crystal	space group	system	method	strain energy per atom [meV/atom]	mean in-plane stress σ$_{∥}$ (positive = tensile) [GPa]
TiAlLaO$_{5}$	C2/c, no. 15	biaxially strained by +3% in the (001) plane	DFT (PBEsol)	15.98	6.819
Pt5PbP	P4/mmm	-2.4% biaxial strain in the (110) plane	PET-OMat-S (machine-learned potential)	17.46	-6.812